DFT results

formula; symmetry; system; functional; remark; total energy with respect to the Imm2 configuration with 50% unlike-atom pairs [meV atom⁻¹]
orthorhombic Ta₂NbN₃; Imm2; Imm2 ordering, 42% unlike pairs; r2SCAN; doubtful: it includes the strain energy of another functional's geometry; -1.658